DFT results

## CoI3 (C2/m), ultrathin sheet, 3 layers
LDA results
ionization potential (IP): 5.52 eV

## vacancy-ordered double perovskite Cl6Rb2Zr(111) surface (Fm-3m), 5.8 Å film
GGA-PBEsol results
ionization potential (IP): 6.98 eV